Computed values

SiO2/Si(001), added S atom (bonded to 2 Si at 2.15 to 2.18 Å with an angle of 89°; 0.7 Å into the amorphous SiO2 from the interface) at a Si dangling bond (backed by three Si, a model of the Pb1 centre) with added S (charge +1; at the interface) in a stack
functional: PBEsol ΔSCF on HSE06 geometries
remark: atoms' shifts narrowly missed their lab check; one small model of the interface
S 2p3/2 BE (vs. Si VBM, calibrated to one measured peak): 161.99 eV

cubic BAs (F-43m), Sb on B's site, net spin 0 μB at charge +2 and 1 μB at charge +1
functional: HISS
mass-weighted structural difference ΔQ = (Σ mi ΔR_i²)^½ between charge states +2 and +1: 0.80 amu^½ Å
maximum atomic displacement between charge states +2 and +1: 0.04 Å

an O vacancy with 2 La in place of 2 Hf beside it near the interface of monoclinic HfO2(001) on amorphous SiO2, 0.2 Å into the monoclinic HfO2 from interface 1
functional: TASK
remark: one site in one model; shallow levels aren't counted; the defect moves or rebonds away from this site
stable charge state with the Fermi level at the VBM of monoclinic HfO2: 0.00 e
equilibrium charge state q for EF at the monoclinic HfO2 CBM: -2 e

amorphous In-Zn mixed oxide with a molar In-to-Zn ratio of 5:1, In atom (bonded to 4 O and 1 H; to 6 O without the defect; 1.91 Å from the defect) at an O vacancy holding one H (charge +1; as H on metal; the missing O was bonded to 4 In; nearest metals In at 2.0 Å, In at 2.3 Å, In at 2.5 Å, In at 2.9 Å and Zn at 3.4 Å)
functional: DFT (r2SCAN)
remark: not checked against measurements; a learned potential made the glass; without the cell's charged background, about 0.2 eV higher per unit of positive charge; with the core hole its sign may differ
In 1s BE shift (initial state only) vs. mean In BE of the defect-free film: 0.26 eV
initial-state chemical shift of the In 1s XPS binding energy from the same atom's defect-free value: 0.40 eV

baddeleyite (zirconium(IV) oxide), fluorine-fluorine pair (FO–FO), charge +1, spin 1/2, on the O site with 3 Zr at a mean 2.09 Å and the O site with 3 Zr at a mean 2.09 Å, about C1 symmetry, nucleus: O with 4 Zr at 2.13 to 2.30 Å, 2.13 Å from the atom with the most spin
functional: r²SCAN on HSE06 geometries
remark: in a test radical the isotropic part was over 25% off the all-electron value
¹⁷O Fermi contact term: -3.86 MHz
anisotropic ¹⁷O hyperfine coupling constant b (A∥ = a + 2b): -6.94 MHz

aluminium nitride (AlN) (P63mc), Co replacing Al at a screw-type threading dislocation with a c-type Burgers vector, b = [0001], u = [0001], lowest-energy core of those found, linear defect density 1/(10.0 Å)
functional: DFT (r2SCAN)
remark: this method missed its lab check in Si
segregation energy to the dislocation for charge state -1, sign chosen so that positive means attraction: 2.09 eV
segregation energy to the dislocation for charge state 0, sign chosen so that positive means attraction: 2.47 eV
segregation energy to the dislocation for charge state -2, sign chosen so that positive means attraction: 3.65 eV

amorphous In-Zn mixed oxide with a molar In-to-Zn ratio of 1:3, Zn atom (bonded to 4 O; 3.69 Å from the defect) at an O vacancy holding one H (charge +1; as H on metal; the missing O was bonded to 4 Zn; nearest metals Zn at 1.9 Å, Zn at 2.0 Å, Zn at 2.0 Å, Zn at 3.0 Å and Zn at 3.5 Å)
functional: LAK on r²SCAN geometries
remark: such values missed their lab check; a learned potential made the glass; the sign means little, as η is near 1
⁶⁷Zn C_Q: 27.5 MHz

clean C54 TiSi2(001) surface, N atom (bonded to 2 C and Hf; one of 2 alike) of intact adsorbed Hf(NEtMe)4, surface coverage 0.64 nm⁻²
functional: PBEsol ΔSCF on r²SCAN+rVV10 geometries
remark: not checked against measurements; the thin slab distorts; the surface is metastable, as it has a lower form; the hole is probably overscreened in this small cell; a charge-transfer final state, so the main line may lie higher
core-level N 1s binding-energy shift (relative to N bonded to 2 C and Hf in gaseous Hf(NEtMe)4, after adding the adsorbate-free surface's work function): -0.71 eV